DFT results

1. LiSn2Te3 in P-3m1: r2SCAN meta-GGA average volume per atom 29.3 Å³ per atom
2. BaLu2O4 (barium lutetium oxide) in Fd-3m, cubic: r2SCAN meta-GGA average volume per atom 16.7 Å³ per atom
3. LuY2BiO6 (lutetium yttrium bismuth oxide) in R3, rhombohedral: HSE06 hybrid DFT average volume per atom 14.7 Å³ per atom
4. Cd2PtO4 (cadmium platinum oxide) in Pbam, orthorhombic: HSE06 hybrid DFT average volume per atom 12.2 Å³ per atom